cubic boron monoarsenide (F-43m, cubic), Sb(As), charge-neutral by DFT (r2SCAN) -> Sb off-centering distance d_off 0.00 angstrom
tetragonal Al:HfO2 (space group P42/nmc) with 6.25% Al on the cation sublattice, 1.56% compensating vacancies on the O sublattice and sequential dopant filling of adjacent cation layers perpendicular to the polar phase's c axis, no applied stress or strain, modeled with a Hf30Al2O63 cell by r²SCAN+rVV10 (remark: this method missed its lab check; the tetragonal cell is distorted, and is tetragonal only on average) -> average low-frequency dielectric constant at constant strain 26.5, lowest eigenvalue of the clamped static dielectric tensor 19.0, second-largest principal static permittivity at constant strain 29.8, maximum principal static dielectric constant, strain-clamped 30.8
isolated neutral Ar–Fe diatomic system, lowest-energy electronic solution found, vs. two non-interacting atoms by scalar-relativistic LDA (remark: not checked against measurements) -> E_int at R = 3 Å -0.069 eV
reaction Ge(OH)3-OGe(OH)3 + HO2⁻ (aq, Ge-O cleavage, anion O-O bond kept, GeO2 cluster model), extra explicit waters: 3, etchant: 1 M, mechanism: associative by ωB97M-V/SMD//B3LYP-D4 (remark: this method missed its lab check) -> electronic energy of the pre-reaction complex with respect to the separated reactants -100.2 kJ mol⁻¹, electronic energy of TS1 (Ge–O bond formation and H transfer) relative to the separated reactants -74.9 kJ mol⁻¹, electronic energy change on forming the intermediate adduct from the isolated reactants -113.0 kJ mol⁻¹, electronic energy of TS2 (Ge-O bond cleavage) relative to the separated reactants -69.0 kJ mol⁻¹, electronic energy of the post-reaction complex with respect to the separated reactants -107.9 kJ mol⁻¹
amorphous indium-gallium oxide (1:2 In:Ga), Ga atom (bonded to 4 O at 1.83 to 1.89 Å) (the higher in coupling of 2 such), undefected host, quenched structure no. 1 by HSE06 on r²SCAN geometries (remark: such values missed their lab check; a learned potential made the glass) -> ⁷¹Ga quadrupole coupling constant (C_Q) 22.1 MHz
surface dissociation step N2(ad) → 2 N(ad) on molybdenum(110) with a pre-existing fluorine coverage of 10.7 atoms per nm², lateral cell area: 1.12 nm² by optB88-vdW//rev-vdW-DF2 (remark: the same calculation in rev-vdW-DF2 missed its lab check on clean surfaces' barriers; the layer has a lower arrangement that the search missed; the layer rearranges into a higher form than its reference, and a lower one may exist; any barrier to entering the layer is left out) -> apparent activation barrier, referenced to the gas-phase reactant -0.13 eV
amorphous HfO2 with 6.7×10¹⁴ OH/cm², reaction O-H* + Hf(MeCp)2Me2 → O-Hf(MeCp)2Me* + CH4 (Hf(MeCp)2Me2 = dimethylbis(methylcyclopentadienyl)hafnium) at a full inhibitor layer of bis(dimethylamino)dimethylsilane (bound by SiMe2(NMe2)2 + H* → SiC4H12N* + C2H7N; 1.7 per nm²), 1.19 nm² supercell, gas pressure 10 Pa by transition-state theory on r²SCAN+rVV10 (remark: not checked against measurements; crowded by its periodic images; one patch of a glass that a learned potential made; with estimated vibrations) -> log₁₀ of the net reaction rate per surface site (s⁻¹) at 150 °C, side reactions ignored -15.6, log₁₀ of the net reaction rate per surface site (s⁻¹) at 250 °C, side reactions ignored -13.2, log₁₀ of the net reaction rate per surface site (s⁻¹) at 350 °C, side reactions ignored -11.6
Ti(0001) with one Ti atom 2.2 Å below the surface replaced by Mg by rev-vdW-DF2 (remark: magnetic, but relaxed without spin) -> Mg height above the topmost atoms of the clean surface -2.28 angstrom, Δr(Mg) relative to the lattice site 0.12 angstrom, nearest-neighbor Mg–Ti distance 2.82 angstrom, Bader net atomic charge Q(Mg) 1.33 e, max. host atom displacement 0.10 angstrom